We ran DD-r2SCAN on a Li–Al defect pair (Li_Ga–Al_Ga) in wurtzite GaN (space group P63mc) (net spin 2 μB at charge 0 and 1 μB at charge -1) (remark: such values missed their lab check) and found that its effective vibrational quantum ħΩ at charge 0 along the generalized coordinate Q between charge states 0 and -1 is 35 meV, its relaxation energy in charge state -1, from the equilibrium geometry of charge state 0 is 0.74 eV, its Huang–Rhys factor in charge state -1, starting from the geometry of charge state 0 is 16, its effective vibrational quantum ħΩ at charge -1 along the generalized coordinate Q between charge states 0 and -1 is 42 meV and its 0 K emission peak width (FWHM) for capture of a CBM electron by the 0 charge state is 0.42 eV.
When an Ag dopant on a Zr site in monoclinic O2Zr (space group P21/c) (net spin 1 μB at charge 0 and 0 μB at charge -1) is calculated with r2SCAN (remark: one charge is never the lowest (negative U); the same atoms are lower as another defect; such values missed their lab check), the effective vibrational quantum ħΩ at charge 0 along the generalized coordinate Q between charge states 0 and -1 is 32 meV, the relaxation energy in charge state -1, from the equilibrium geometry of charge state 0 is 1.28 eV, the Huang–Rhys factor in charge state -1, starting from the geometry of charge state 0 is 31, the effective vibrational quantum ħΩ at charge -1 along the generalized coordinate Q between charge states 0 and -1 is 36 meV and the 0 K emission peak width (FWHM) for capture of a CBM electron by the 0 charge state is 0.59 eV.
We ran HISS on a Mg–Hf defect pair (Mg_Si–Hf_Si) in β-N4Si3 (net spin 1 μB at charge +1 and 0 μB at charge 0, in a metastable form at charge 0) (remark: such values missed their lab check) and found that its effective vibrational quantum ħΩ at charge +1 along the generalized coordinate Q between charge states +1 and 0 is 61 meV, its relaxation energy in charge state 0, from the equilibrium geometry of charge state +1 is 1.04 eV, its Huang–Rhys factor in charge state 0, starting from the geometry of charge state +1 is 14, its effective vibrational quantum ħΩ at charge 0 along the generalized coordinate Q between charge states +1 and 0 is 68 meV and its 0 K emission peak width (FWHM) for capture of a CBM electron by the +1 charge state is 0.67 eV.
When a Ga dopant on a Ti site in rutile (O2Ti) (net spin 2 μB at charge +1 and 1 μB at charge 0) is calculated with HISS (remark: depends on the cell's size; such values missed their lab check), the effective vibrational quantum ħΩ at charge +1 along the generalized coordinate Q between charge states +1 and 0 is 35 meV, the relaxation energy in charge state 0, from the equilibrium geometry of charge state +1 is 1.58 eV, the Huang–Rhys factor in charge state 0, starting from the geometry of charge state +1 is 38, the effective vibrational quantum ħΩ at charge 0 along the generalized coordinate Q between charge states +1 and 0 is 38 meV and the 0 K emission peak width (FWHM) for capture of a CBM electron by the +1 charge state is 0.60 eV.
When F on O's site next to interstitial F in InGaZnO4 (space group P2/m) (with its cations ordered, on the O site with 2 Ga + 2 Zn neighbours at a mean 1.99 Å, net spin 1 μB at charge +1 and 0 μB at charge 0) is calculated with DD-r2SCAN (remark: such values missed their lab check), the effective vibrational quantum ħΩ at charge +1 along the generalized coordinate Q between charge states +1 and 0 is 23 meV, the relaxation energy in charge state 0, from the equilibrium geometry of charge state +1 is 1.74 eV, the Huang–Rhys factor in charge state 0, starting from the geometry of charge state +1 is 48, the effective vibrational quantum ħΩ at charge 0 along the generalized coordinate Q between charge states +1 and 0 is 34 meV and the 0 K emission peak width (FWHM) for capture of a CBM electron by the +1 charge state is 0.57 eV.
When Ca on Y's site in cubic Y2O3 (space group Ia-3) (on the Y site with 6 O neighbours at a mean 2.28 Å, net spin 1 μB at charge 0 and 0 μB at charge -1) is calculated with HISS (remark: the same atoms are lower as another defect; such values missed their lab check), the effective vibrational quantum ħΩ at charge 0 along the generalized coordinate Q between charge states 0 and -1 is 32 meV, the relaxation energy in charge state -1, from the equilibrium geometry of charge state 0 is 1.46 eV, the Huang–Rhys factor in charge state -1, starting from the geometry of charge state 0 is 37, the effective vibrational quantum ħΩ at charge -1 along the generalized coordinate Q between charge states 0 and -1 is 36 meV and the 0 K emission peak width (FWHM) for capture of a CBM electron by the 0 charge state is 0.58 eV.
We ran r2SCAN on a La dopant on a Hf site in ordered Hf0.5Zr0.5O2 (space group Pc) (net spin 1 μB at charge 0 and 0 μB at charge -1) (remark: the same atoms are lower as another defect; such values missed their lab check) and found that its effective vibrational quantum ħΩ at charge 0 along the generalized coordinate Q between charge states 0 and -1 is 24 meV, its relaxation energy in charge state -1, from the equilibrium geometry of charge state 0 is 1.12 eV, its Huang–Rhys factor in charge state -1, starting from the geometry of charge state 0 is 32, its effective vibrational quantum ħΩ at charge -1 along the generalized coordinate Q between charge states 0 and -1 is 29 meV and its 0 K emission peak width (FWHM) for capture of a CBM electron by the 0 charge state is 0.56 eV.
When B on Ge's site in alpha-quartz GeO2 (space group P3121) (net spin 2 μB at charge +1 and 1 μB at charge 0, in a metastable form at charge +1) is calculated with HSE06 (remark: the same atoms are lower as another defect; such values missed their lab check), the effective vibrational quantum ħΩ at charge +1 along the generalized coordinate Q between charge states +1 and 0 is 29 meV, the relaxation energy in charge state 0, from the equilibrium geometry of charge state +1 is 1.42 eV, the Huang–Rhys factor in charge state 0, starting from the geometry of charge state +1 is 32, the effective vibrational quantum ħΩ at charge 0 along the generalized coordinate Q between charge states +1 and 0 is 39 meV and the 0 K emission peak width (FWHM) for capture of a CBM electron by the +1 charge state is 0.62 eV.